{"formula": "Ga dangling bond (backed by three N) with Zn in place of the Ga near the interface of Al2SiO5 on GaN(0001)", "case": "0.8 Å into the GaN from interface 1, the Ga face, (0001), of GaN against Al2SiO5", "xc": "r2SCAN meta-GGA", "remark": "one site in one model; not checked against measurements", "passivation reaction energy (negative if exothermic) exchanging atoms with hcp Zn and α-Ga (Fermi level at mid-gap of GaN) [eV]": 0.40}